DFT results

## Si0.5Ge0.5(100)-(2×1), with one H on each dimer atom, reaction Ge-H* + Si3H8 → Ge-SiH(SiH3)2* + H2, 1.22 nm² cell
r2SCAN+rVV10 results
remark: one random arrangement of the alloy
Si-Ge distance of the bond formed in the reaction, in the product geometry: 2.39 Å